Within one-shot HSE06 on r2SCAN+rVV10 orbitals and geometries, a free-standing (001) film of 6 cation layers cut from polar orthorhombic (Pca21) Hf0.5Zr0.5O2 (polar axis c, Hf and Zr in alternate planes, with 2 × (O replaced by 2 F) on each face per 26 Å² cell, faces named by its polarization as cut) (remark: not checked against measurements; the film left that phase as it relaxed, and what it became depends on the search) is found to have an excess energy per surface area (mean of both faces, relative to the crystal and free HF and H2O at 0 K) of -1.538 J/m² and an energy relative to the bulk monoclinic (P21/c) phase and free HF and H2O at 0 K of -356.4 meV per cation.
Within r2SCAN on r2SCAN+rVV10 geometries, an unsupported (101) thin film of polar orthorhombic HfO2 (space group Pmn21) with a thickness of 6 metal-atom layers (indexed on a 3.4 × 5.1 × 3.8 Å cell, 1×2 cell, with 1 × (O²⁻ added on the positive face and O²⁻ taken off on the negative face) per 52 Å² cell) (remark: not checked against measurements; includes the effect of the field from its faces' net charge; it may have no barrier to the lower form; only metastable) is found to have an excess energy per surface area (mean of both faces, relative to the crystal) of 1.912 J/m² and an energy relative to the bulk monoclinic (P21/c) phase of 644.8 meV per cation.
Within PBEsol on r2SCAN+rVV10 geometries, a polar o-phase (Pca21) ZrO2 (101) film with 8 layers of metal ions and vacuum on both sides (polar axis along c, 3 H2O adsorbed on each surface per 37 Å² cell) (remark: not checked against measurements; includes the effect of the field from its faces' net charge; it may have no barrier to the lower form; only metastable) is found to have an excess energy per surface area (mean of both faces, relative to the crystal and free H2O at 0 K) of -0.012 J/m² and an energy relative to the bulk monoclinic (P21/c) phase and free H2O at 0 K of 48.9 meV per cation.